DFT results

r2SCAN+SOC run on ZnAuF5 in P-1, mobile holes (h⁺) finished: thermoelectric power at 900 K and a carrier density of 1e+18 cm⁻³ = 795 μV K⁻¹, thermoelectric power at 900 K and a carrier density of 1e+19 cm⁻³ = 596 μV K⁻¹, thermoelectric power at 900 K and a carrier density of 1e+20 cm⁻³ = 398 μV K⁻¹, thermoelectric power at 900 K and a carrier density of 1e+21 cm⁻³ = 200 μV K⁻¹